Li₂AgScBr₆ [R3, no. 146]
functional: r2SCAN+rVV10
ab-plane hole mass: 3.0 m0
c-axis hole mass mh,c: 2.5 m0

Fe₂Ti₃W(PO₄)₆ [P1, no. 1]
functional: r2SCAN+U
modulus of rigidity (G): 45.1 GPa
modulus of elasticity: 122 GPa
negative ratio of transverse to axial strain: 0.35
crystal density: 3.73 g/cm3
K: 131 GPa
A^U: 0.37

C₁₂H₁₁NO₆ [P1̄, no. 2]
functional: HSE06
calculated lowest direct bandgap: 3.16 eV
calculated fundamental gap including spin–orbit effects: 3.16 eV

C₆H₁₂CaO₁₄P₂ [P1̄, no. 2]
functional: r2SCAN+rVV10 shifted to the HSE06 gap
n(589 nm) at 34° from c: 1.52
index of refraction at 39° to the a-axis for a wavelength of 589 nm: 1.60
refractive index n at 17° from [010] (λ = 589 nm): 1.78

La₂Ge₂Bi [Cmmm, no. 65]
functional: r2SCAN+rVV10
EF-referenced center of mass of the occupied Ge 4p partial DOS: -3.05 eV
6s orbital population per Bi atom (occupied states): 1.7
EF-referenced center of mass of the occupied Bi 6s partial DOS: -10.93 eV
6p orbital population per Bi atom (occupied states): 3.4
EF-referenced center of mass of the occupied Bi 6p partial DOS: -2.49 eV

Rb₄NaI₅ [R3̄m, no. 166]
functional: r2SCAN+rVV10
enthalpy of formation: -1.6 eV atom⁻¹

LaPd₃Zn₂ [P6/mmm, no. 191]
functional: r2SCAN
interband imaginary permittivity ε″ at 0.5 eV: 63
interband imaginary permittivity ε″ at 0.75 eV: 50
interband imaginary permittivity ε″ at 1 eV: 28
interband imaginary permittivity ε″ at 1.25 eV: 24
interband imaginary permittivity ε″ at 1.5 eV: 23
interband imaginary permittivity ε″ at 2 eV: 15

MgPtCuAu [Pmmm, no. 47]
functional: r2SCAN
DOS at EF: 0.19 per eV per atom

BaAuGe₂ [Cmcm, no. 63]
functional: r2SCAN
plasma frequency ωp: 3.14 eV
root-mean-square Fermi velocity: 6.30 ×10⁵ m/s
resistivity–mean free path product (ρλ): 33.8 ×10⁻¹⁶ Ω m²
plasma frequency along the direction where it is lowest: 1.03 eV
highest plasma frequency ωp in any direction: 4.76 eV
ρ × λ (best axis): 15.6 ×10⁻¹⁶ Ω m²

TcI2Cl2 [Immm]
functional: r2SCAN+rVV10
hole effective mass along b: 1.1 m0
hole effective mass along the a axis: 2.9 m0
c-axis hole mass mh,c: 3.0 m0

Rb₂MnI₅ [I4mm, no. 107]
functional: r2SCAN+U+rVV10
magnetic moment at the Mn site: 4.28 μ_B

Cs₂KCu₂Br₇ [I4/mmm, no. 139]
functional: r2SCAN+rVV10
V/N: 30 Å^3/atom

MnZrNbO₆ [P4₂nm, no. 102]
functional: HSE06
magnitude of the largest Mn magnetic moment within atomic spheres: 3.38 μ_B

AcCdCr₂O₈ [I4̄m2, no. 119]
functional: r2SCAN+U
largest on-site spin moment (sphere-integrated): 0.72 μ_B

BF₃ [P2₁/c, no. 14]
functional: r2SCAN+rVV10
elastic constant C11: 17.9 GPa
elastic constant C12: 5.1 GPa
elastic constant C13: 7.9 GPa
elastic constant C22: 28.1 GPa
elastic constant C23: -0.5 GPa
elastic constant C33: 27.9 GPa

Sc₆CuC₄ [Cmcm, no. 63]
functional: r2SCAN
resistivity × MFP, worst axis: 130 ×10⁻¹⁶ Ω m²